Simulation summary

Task: estimate the RPBE result for Cd4SSe3 in Cm (+3% uniaxial strain along [010], other dimensions held).
Answer: theoretical band gap 0.73 eV

Task: estimate the PET-MAD-S 1.6 (machine-learned potential) result for Cu₂IN in I4̄m2 (remark: without LO-TO splitting).
Answer: top optical phonon 716 cm-1

Q: What does PBE give for Ba₂O₆SnZr in P4/mmm?
A: The mean electron mass is 0.39 m_e.

Task: estimate the PBE0 result for GaN₂Sc in P3m1 (remark: doubtful: it includes the strain energy of another functional's geometry).
Answer: energy relative to the P-3m1 order -1.506 meV/atom